1. Ti2Cu3 deposited on InAlP2(001): r2SCAN with HSE06 band edges (remark: this method failed its lab check) Ec − EF at the interface 0.90 eV, EF − Ev at the interface 1.33 eV
2. film of AgCa on a-Al2O3: r2SCAN (remark: a learned potential made the glass) electrode work function (WF) after interface cleavage 2.738 eV, unrelaxed Wad 2.131 J m-2
3. Ni2Ga3 deposited on aluminum nitride (10-10): r2SCAN with HSE06 band edges (remark: this method failed its lab check) Ec − EF at the interface 2.84 eV, EF − Ev at the interface 2.77 eV
4. (010)-oriented TiGe2 contact on (001)-oriented germanium, with phosphorus substituted for germanium at the interface, impurity sheet density 1.24×10¹⁴ cm⁻²: r2SCAN (remark: the contact is strongly strained; the reference site may not be converged; an idealized interface; this method failed its lab check) interface segregation energy E_seg with respect to bulk Ge -1.45 eV, E(solute at interface) − E(solute in bulk TiGe2) -0.40 eV, dopant energy difference (TiGe2 interior minus Ge interior) -1.04 eV
5. cesium peroxide (010)/germanium monosulfide (100) junction: r2SCAN+rVV10 with HSE06 band edges VBO (CsO − GeS) -0.21 eV, CBO (CsO − GeS) 1.32 eV
6. LaPt2 on AlGaAs2(110): r2SCAN specific interface energy γi 0.33 J m-2
7. titanium monoselenide deposited on silicon(111): r2SCAN specific interface energy γi 1.12 J m-2
8. a-Si0.8Ta0.2O2.1/gallium nitride insulator-semiconductor interface: r2SCAN (remark: a learned potential made the glass) dielectric layer mass density 3.264 g/cm3, ε∞ of the gate dielectric 2.460
9. bilayer with platinum disulfide on top of HfSeS: r2SCAN+rVV10 interlayer binding energy per unit area 14.15 meV/Å^2, interlayer distance 3.341 angstrom, interfacial dipole 0.01 eV
10. TiN(001) on Zr-ended ZrB2(0001) (aluminium diboride structure): r2SCAN+rVV10 separation work 2.86 J m-2, work of adhesion (lesser of the work of separation and twice the metal surface energy) 2.86 J m-2, interfacial distance 2.30 angstrom
11. Nb2B3(010) on top of AlGaN2(010) [wurtzite (10-10)]: r2SCAN+rVV10 (remark: this method failed a lab check: work of separation) ideal work of separation (W_sep) 2.71 J m-2
12. silver gallium selenide (110)/cadmium germanium arsenide (110) junction: r2SCAN+rVV10 with HSE06 band edges (remark: not checked against measurements) VBO (AgGaSe2 − CdGeAs2) -0.66 eV, CBO (AgGaSe2 − CdGeAs2) 0.28 eV